Simulation summary

tetragonal Ca2Pd [I4/mcm]; DFT-PBEsol; lowest Γ-point phonon frequency excluding acoustic modes (imaginary reported as negative) 42.04 1/cm; phonon contribution to the basal-plane electrical resistivity at 300 K 16.41 uOhm cm; c-axis ρe-ph at 300 K 10.04 uOhm cm; λ 0.178; conduction-electron mean free path at 300 K 17.86 nm
rhombohedral Mg3ZnS2Se2 [R3m]; DFT-PBEsol; calculated smallest direct gap 1.969 eV
hexagonal W2GaC [P63/mmc]; HSE12; electronic density of states near the Fermi level (within about 0.2 eV) 0.388 states/eV per atom
trigonal Mg2CdHgTe4 [P3m1], biaxial ε∥ = -2%, (0001) plane; hybrid DFT (HSE06) (remark: without LO-TO splitting); ω_max(Γ) 275 1/cm
orthorhombic FeRhPt4 [Amm2], keeping the FeRhNi4 lattice; MACE-MPA-0 (machine-learned potential); lowest Γ-point phonon frequency excluding acoustic modes (imaginary reported as negative) 143.7 1/cm
orthorhombic NiCu2Sn [Amm2], keeping the AgCu2Sn lattice; PBEsol+DMFT; largest paramagnetic-state d-shell local moment at long times 0.144 μB; largest equal-time local magnetic moment of any d shell 0.987 μB; quasi-particle mass in units of the bare band mass 1.425
monoclinic sodium metaborate [C2/c], keeping the AgBO2 lattice; rVV10; lowest Γ-point phonon frequency excluding acoustic modes (imaginary reported as negative) 48.88 1/cm
tetragonal Fr4Na4TeSe3 [I4mm]; DFT (r2SCAN); relative permittivity εr (electronic contribution, averaged over directions) 4.047; static refractive index n(0) averaged over directions 2.012; birefringence (ne − no) -0.010
monoclinic ordered ZnS0.25Te0.75 [Cm]; hybrid DFT (HSE06); formation energy from the elements -0.67 eV atom⁻¹
rhombohedral LuIn3C6N12 [R3]; r²SCAN+SOC; mean atomic volume 14.4 Å^3/atom
orthorhombic Ag2CuAl [Pmmm]; TM; formation energy from the elements 0.01 eV atom⁻¹
tetragonal ordered InP0.8As0.2 [I-4]; hybrid DFT (HSE06); calculated smallest direct gap 1.167 eV
cubic Cd2ScZn [F-43m]; WC; electronic density of states near the Fermi level (within about 0.2 eV) 0.377 states/eV per atom; Fermi-surface average of vF 6.782 10⁵ m/s
tetragonal PtPd2NiGe2 [P-4m2]; vdW-DF-cx; formation energy from the elements -0.42 eV atom⁻¹
CaZn2SeO6 [R3]; hybrid DFT (HSE06); calculated smallest direct gap 3.711 eV
orthorhombic ordered Nb0.5Ta0.5Ru2 [Amm2]; DFT-PBEsol; electronic density of states near the Fermi level (within about 0.4 eV) 0.841 states/eV per atom; ω_max(Γ) of the simulation cell 278.0 1/cm